First-principles data

With ωB97X-D3(BJ), we obtain for the transition state of the gas-phase silylation Cu(dmap)2 + SiHCl3 → Cu(SiCl3)(dmap) + Hdmap (doublet path, step 2 of 2; Hdmap: 1-dimethylamino-2-propanol, dmap: 1-dimethylamino-2-propoxide) a distance between the H and O atoms that become bonded in the reaction of 1.01 Å and a Mayer bond order of the H–O bond formed in the reaction of 0.77.